Simulation summary

Within r²SCAN, GaIn$_6$ in C2/m, No. 12 is found to have a Drude plasma energy ħΩ_p of 8.79 eV, a Fermi velocity v$_F$ (rms) of 12.7 ×10⁵ m/s, a ρλ of 8.54 ×10⁻¹⁶ Ω m², a minimum unscreened plasma frequency of 8.34 eV, a max. plasma freq. of 9.12 eV and a best-axis ρλ of 8.07 ×10⁻¹⁶ Ω m².
Within r²SCAN, RuScY in P$\bar{6}$2m, No. 189 is found to have a Drude plasma energy ħΩ_p of 1.29 eV, a Fermi velocity v$_F$ (rms) of 2.67 ×10⁵ m/s, a ρλ of 82.9 ×10⁻¹⁶ Ω m², a minimum unscreened plasma frequency of 1.14 eV, a max. plasma freq. of 1.36 eV and a best-axis ρλ of 76.9 ×10⁻¹⁶ Ω m².
ScCoSi2 in Pnma was studied in r²SCAN, where its Drude plasma energy ħΩ_p equals 2.24 eV, its Fermi velocity v$_F$ (rms) equals 3.59 ×10⁵ m/s, its ρλ equals 38.5 ×10⁻¹⁶ Ω m², its minimum unscreened plasma frequency equals 1.15 eV, its max. plasma freq. equals 3.01 eV and its best-axis ρλ equals 23.4 ×10⁻¹⁶ Ω m².
Within r²SCAN, Li3Mg3In2 in R3m is found to have a Drude plasma energy ħΩ_p of 4.98 eV, a Fermi velocity v$_F$ (rms) of 9.50 ×10⁵ m/s, a ρλ of 19.4 ×10⁻¹⁶ Ω m², a minimum unscreened plasma frequency of 4.93 eV, a max. plasma freq. of 5.01 eV and a best-axis ρλ of 19.0 ×10⁻¹⁶ Ω m².
Zr2Pt4Zn3 in C2/m was studied in r²SCAN, where its Drude plasma energy ħΩ_p equals 3.74 eV, its Fermi velocity v$_F$ (rms) equals 5.43 ×10⁵ m/s, its ρλ equals 20.1 ×10⁻¹⁶ Ω m², its minimum unscreened plasma frequency equals 2.60 eV, its max. plasma freq. equals 4.48 eV and its best-axis ρλ equals 14.7 ×10⁻¹⁶ Ω m².
Within r²SCAN, AuPd$_2$La$_2$ in Cmmm, No. 65 is found to have a Drude plasma energy ħΩ_p of 4.22 eV, a Fermi velocity v$_F$ (rms) of 4.89 ×10⁵ m/s, a ρλ of 14.3 ×10⁻¹⁶ Ω m², a minimum unscreened plasma frequency of 4.06 eV, a max. plasma freq. of 4.49 eV and a best-axis ρλ of 12.8 ×10⁻¹⁶ Ω m².
Within r²SCAN, Sc$_8$Y in I4/mmm, No. 139 is found to have a Drude plasma energy ħΩ_p of 2.91 eV, a Fermi velocity v$_F$ (rms) of 3.00 ×10⁵ m/s, a ρλ of 18.7 ×10⁻¹⁶ Ω m², a minimum unscreened plasma frequency of 2.69 eV, a max. plasma freq. of 3.30 eV and a best-axis ρλ of 14.4 ×10⁻¹⁶ Ω m².
Within r²SCAN, Al$_3$Co$_2$Mn in P4/mmm, No. 123 is found to have a Drude plasma energy ħΩ_p of 3.61 eV, a Fermi velocity v$_F$ (rms) of 4.52 ×10⁵ m/s, a ρλ of 17.9 ×10⁻¹⁶ Ω m², a minimum unscreened plasma frequency of 1.45 eV, a max. plasma freq. of 4.30 eV and a best-axis ρλ of 12.6 ×10⁻¹⁶ Ω m².
Sc$_{10}$Si$_3$As$_3$ in P$\bar{6}$2m, No. 189 was studied in r²SCAN, where its Drude plasma energy ħΩ_p equals 2.29 eV, its Fermi velocity v$_F$ (rms) equals 2.49 ×10⁵ m/s, its ρλ equals 24.5 ×10⁻¹⁶ Ω m², its minimum unscreened plasma frequency equals 2.19 eV, its max. plasma freq. equals 2.48 eV and its best-axis ρλ equals 21.8 ×10⁻¹⁶ Ω m².
Within r²SCAN, RhNb$_5$Ta$_6$ in Immm, No. 71 is found to have a Drude plasma energy ħΩ_p of 5.97 eV, a Fermi velocity v$_F$ (rms) of 5.10 ×10⁵ m/s, a ρλ of 7.49 ×10⁻¹⁶ Ω m², a minimum unscreened plasma frequency of 5.35 eV, a max. plasma freq. of 6.88 eV and a best-axis ρλ of 5.91 ×10⁻¹⁶ Ω m².
HfPd4In3 in I4/mmm was studied in r²SCAN, where its Drude plasma energy ħΩ_p equals 4.87 eV, its Fermi velocity v$_F$ (rms) equals 8.24 ×10⁵ m/s, its ρλ equals 17.5 ×10⁻¹⁶ Ω m², its minimum unscreened plasma frequency equals 2.54 eV, its max. plasma freq. equals 5.69 eV and its best-axis ρλ equals 13.1 ×10⁻¹⁶ Ω m².
Li2CuSn in F-43m was studied in r²SCAN, where its Drude plasma energy ħΩ_p equals 6.87 eV, its Fermi velocity v$_F$ (rms) equals 10.5 ×10⁵ m/s and its ρλ equals 11.1 ×10⁻¹⁶ Ω m².
Sc$_4$CP in C2/c, No. 15 was studied in r²SCAN, where its Drude plasma energy ħΩ_p equals 1.70 eV, its Fermi velocity v$_F$ (rms) equals 1.94 ×10⁵ m/s, its ρλ equals 35.5 ×10⁻¹⁶ Ω m², its minimum unscreened plasma frequency equals 1.26 eV, its max. plasma freq. equals 1.93 eV and its best-axis ρλ equals 27.7 ×10⁻¹⁶ Ω m².
Zn$_6$PtPd in P4/mmm, No. 123 was studied in r²SCAN, where its Drude plasma energy ħΩ_p equals 8.10 eV, its Fermi velocity v$_F$ (rms) equals 11.5 ×10⁵ m/s, its ρλ equals 8.88 ×10⁻¹⁶ Ω m², its minimum unscreened plasma frequency equals 8.07 eV, its max. plasma freq. equals 8.16 eV and its best-axis ρλ equals 8.76 ×10⁻¹⁶ Ω m².
Within r²SCAN, MnCrWTi in F$\bar{4}$3m, No. 216 is found to have a Drude plasma energy ħΩ_p of 5.02 eV, a Fermi velocity v$_F$ (rms) of 4.74 ×10⁵ m/s, a ρλ of 10.4 ×10⁻¹⁶ Ω m² and a current spin polarization of -68 %.
Within r²SCAN, Y4InSnN2 in P-6m2 is found to have a Drude plasma energy ħΩ_p of 3.77 eV, a Fermi velocity v$_F$ (rms) of 5.12 ×10⁵ m/s, a ρλ of 18.7 ×10⁻¹⁶ Ω m², a minimum unscreened plasma frequency of 1.18 eV, a max. plasma freq. of 4.54 eV and a best-axis ρλ of 13.1 ×10⁻¹⁶ Ω m².